Simulation summary

At the PET-OMat-S (machine-learned potential) level, LaGaAs (I$\bar{4}$m2) ((100) in-plane biaxial strain of -3%) shows an E(ε) − E(0) of 12.50 meV atom⁻¹ and a half-trace of the in-plane stress tensor (compression negative) of -2.542 GPa.
According to PET-OMAD-S (machine-learned potential), Be$_{4}$TeO$_{7}$ (F$\bar{4}$3m) ((111) biaxial strain, ε$_{∥}$ = -1.5%, ε$_{⊥}$ = 0) has an E(ε) − E(0) of 6.073 meV atom⁻¹ and a half-trace of the in-plane stress tensor (compression negative) of -7.196 GPa.
According to Tersoff (force field), ordered Ge$_{0.0625}$Si$_{0.9375}$ (Amm2) ((010) in-plane biaxial strain of -2.4%) has an E(ε) − E(0) of 14.60 meV atom⁻¹ and a half-trace of the in-plane stress tensor (compression negative) of -5.010 GPa.
At the PET-OMat-S (machine-learned potential) level, Mo$_{2}$GaC MAX phase (-1.6% uniaxial deformation along [1$\bar{1}$00]) shows an E(ε) − E(0) of 2.303 meV atom⁻¹ and an axial stress under uniaxial loading (tensile positive) of -3.477 GPa.